1. hexagonal YTlSSe (space group P6₃mc, No. 186), (112̄0) face, 8.0 Å thick film: TM IP 4.6 eV
2. elpasolite Cs₂NaBiF₆ (space group Fm3̄m, No. 225), neutral interstitial H atom, pure-element reservoirs, 30-atom supercell: SevenNet-0 (machine-learned potential) defect formation enthalpy ΔHf 0.5 eV
3. monoclinic TaMo₄S₆Se₄ (space group Cm, No. 8), substitutional P impurity at the Se site (site 2 of 4), site fraction 1/8: rev-vdW-DF2 DOS near EF (about ±0.4 eV) 0.316 states/eV per atom
4. orthorhombic Na₄TlI₅ (space group Immm, No. 71), (001) face, 11.5 Å thick film: r²SCAN surface energy 0.3 J/m²
5. tetragonal Ni₂GaSi (space group P4/mmm, No. 123): PBEsol DOS near EF (about ±0.4 eV) 0.268 states/eV per atom
6. monoclinic gallium(II) iodide (space group C2, No. 5), neutral Ga vacancy (4-fold site), 48-site supercell: PBEsol (remark: doubtful) calculated widest gap in the density of states around EF 0.706 eV
7. Mn₂AlSi, (100) thin film, slab thickness of about 8 Å, indexed in the ordered cell, Al atoms nearest the surface replaced with Ga: PBEsol+DMFT long-time d-shell moment in the paramagnet (maximum over sites) 2.825 μB, largest equal-time local magnetic moment of any d shell 3.132 μB
8. orthorhombic Au₉CuAg₂ (space group Cmmm, No. 65): PBEsol DOS near EF (about ±0.4 eV) 0.269 states/eV per atom, isotropic shear modulus μ (Hill approximation) 31.04 GPa, aggregate Young's modulus Y (VRH) 87.61 GPa, maximum zone-centre vibrational frequency of the computational cell 173.9 cm^-1, ΔE_mix vs. P4/mmm Au₃Cu and P4/mmm Au₃Ag 15.34 meV per atom, ν (Hill average) 0.411
9. CoAu2CuSn4 (space group P2/m): r²SCAN DOS near EF (about ±0.4 eV) 0.454 states/eV per atom
10. Cu3Au-type MnNi₃, substitutional W impurity at the Mn site, site fraction 1/8: r²SCAN DOS near EF (about ±0.4 eV) 0.603 states/eV per atom, DOS spin polarization near EF -21.18 %, total magnetic moment per cell 39.2 μB, largest atomic spin magnetic moment 3.689 μB
11. La2ScRh4Si3 (space group C222): HSE06 DOS near EF (about ±0.4 eV) 0.425 states/eV per atom
12. K2RuF2Cl4 (space group C2/m), neutral H interstitial, 36-atom cell: r²SCAN greatest distance moved by any host atom 0.025 Å